{"compound": "monoclinic GeSi6Sn", "space_group": "Pm", "method": "WC", "remark": "doubtful: it includes the strain energy of another functional's geometry", "energy of mixing from GeSi3 and SnSi3 in the Pmm2 structure [meV/atom]": 8.801}